DFT results

| Crystal | Symmetry | System | Method | Remark | Substitution energy [eV] |
|---|---|---|---|---|---|
| triclinic Al5As3NSb | P1, triclinic | substitutional Bi impurity at the Sb site, on 1 of 4 sublattice sites | DFT (LDA) | doubtful: it includes the strain energy of another functional's geometry | 0.57 |
| orthorhombic Ge2Pt2Y | Cmme, orthorhombic | substitutional As impurity at the Ge site (4-fold site), on 1 of 12 sublattice sites | DFT-PBEsol | - | 0.30 |
| tetragonal AuLa2LiO2Te2 | P-4m2, tetragonal | substitutional N impurity at the O site (site 2 of 2), on 1 of 8 sublattice sites | DFT-PBEsol | - | 4.26 |
| orthorhombic Al4AsP2Sb | Amm2, orthorhombic | substitutional Te impurity at the As site, on 1 of 6 sublattice sites | DFT-r2SCAN | doubtful | 1.13 |
| Ag2GeSbS4 | Pmn21 | N substituting for S (site 2 of 3), 1 in 16 | PET-OMat-S (machine-learned potential) | - | 1.24 |
| IrCoCu2Al6 | P3m1 | Pt substituting for Ir, 1 in 4 | SevenNet-l3i5 (machine-learned potential) | - | -0.20 |
| Gd2Ni12As7 | P-6 | Lu substituting for Gd (15-fold site), 1 in 4 | SevenNet-0 (machine-learned potential) | - | 0.26 |
| monoclinic Ba2BiNSr | P2/m, monoclinic | substitutional Sn impurity at the Bi site, on 1 of 6 sublattice sites | DFT (LDA) | doubtful: it includes the strain energy of another functional's geometry | 1.08 |
| rhombohedral In2S3 | R-3c, rhombohedral | substitutional Ag impurity at the In site, on 1 of 16 sublattice sites | DFT-HSE06 | - | 3.30 |
| Heusler Pd2SnTi | - | substitutional Pt impurity at the Pd site, on 1 of 16 sublattice sites | DFT-r2SCAN | - | -0.25 |
| cubic I6PdRb2 | Fm-3m, cubic | substitutional Cs impurity at the Rb site, on 1 of 8 sublattice sites | DFT-r2SCAN | - | -0.24 |
| La2Ag3InAl4 | P-4m2 | Cd substituting for Ag (5-fold site), 1 in 12 | DFT-r2SCAN | - | 0.15 |
| orthorhombic GaGe4La2Zn3 | C222, orthorhombic | substitutional Ba impurity at the La site, on 1 of 6 sublattice sites | DFT-r2SCAN | - | 0.16 |
| orthorhombic As3La2Pd4Te | C222, orthorhombic | substitutional Si impurity at the As site (5-fold site), on 1 of 9 sublattice sites | DFT-HSE06 | - | 0.02 |
| Heusler Co2MnGa | Fm-3m | Ni substituting for Co, 1 in 16 | SevenNet-l3i5 (machine-learned potential) | - | -0.01 |
| O2Ti-II | - | substitutional Ge impurity at the Ti site, on 1 of 8 sublattice sites | DFT-PBEsol | - | 4.34 |
| orthorhombic YZnZr | Cmcm, orthorhombic | substitutional Hf impurity at the Zr site, on 1 of 12 sublattice sites | DFT-r2SCAN | - | 0.10 |
| YHf2N3 | C2/m | C substituting for N (site 1 of 2), 1 in 15 | DFT-PBEsol | - | 1.87 |
| SiO2 | P1 | Nb substituting for Si (site 2 of 4), 1 in 16 | optB88-vdW | doubtful: it includes the strain energy of another functional's geometry | 2.40 |
| monoclinic Al8As3Sb5 | Pm, monoclinic | substitutional Bi impurity at the Sb site (site 2 of 4), on 1 of 20 sublattice sites | MACE-MPA-0+D3(BJ) (machine-learned potential) | - | 0.61 |
| monoclinic As3Ga2In4P3 | Pm, monoclinic | substitutional Zn impurity at the Ga site (next to 1 As and 3 P), on 1 of 4 sublattice sites | DFT-PBEsol | - | 0.56 |
| orthorhombic InSTe | Cmcm, orthorhombic | substitutional P impurity at the Te site, on 1 of 12 sublattice sites | WC | doubtful: it includes the strain energy of another functional's geometry | 0.39 |
| hexagonal N3W2 | - | substitutional O impurity at the N site (3-fold site), on 1 of 24 sublattice sites | DFT-HSE06 | doubtful: it includes the strain energy of another functional's geometry | -3.34 |
| tetragonal In6LaY | P4/mmm, tetragonal | substitutional Al impurity at the In site (next to 8 In, 2 La and 2 Y), on 1 of 24 sublattice sites | DFT-PBEsol | - | 0.33 |
| monoclinic PbSSeSn | Cm, monoclinic | substitutional P impurity at the S site (site 1 of 2), on 1 of 9 sublattice sites | r²SCAN+rVV10 | doubtful | 1.25 |
| W2TiMoTe8 | Pmm2 | Sb substituting for Ti, 1 in 4 | DFT-r2SCAN | doubtful: it includes the strain energy of another functional's geometry | 3.51 |
| trigonal Ni2SbTe3 | P-3m1, trigonal | substitutional Ga impurity at the Ni site (next to 6 Te), on 1 of 12 sublattice sites | DFT-HSE06 | - | 0.37 |
| Y2RuNi | P4/mmm | La substituting for Y, 1 in 16 | DFT-HSE06 | - | 0.59 |
| CHf2Pb MAX phase | - | substitutional P impurity at the C site, on 1 of 8 sublattice sites | SevenNet-l3i5 (machine-learned potential) | - | -0.23 |
| Cu2HgSnTe4 | I-42m | Ag substituting for Cu, 1 in 8 | r²SCAN+rVV10 | - | 0.13 |
| tetragonal CGeMn3 | I4/mcm, tetragonal | substitutional N impurity at the C site, on 1 of 8 sublattice sites | DFT-r2SCAN | doubtful | -0.78 |
| tetragonal Nb5Se4 | I4/m, tetragonal | substitutional Zn impurity at the Nb site (7-fold site), on 1 of 15 sublattice sites | DFT-HSE06 | - | 1.39 |